At the r2SCAN+rVV10 level, zinc blende GaN with Mg on 4.17% of the cation sites and Ge on 4.17% of the cation sites (stress-free, one quasi-random Ga44Mg2Ge2N48 cell) (remark: not checked against measurements) shows an E − Ewz of 22.1 meV per formula unit.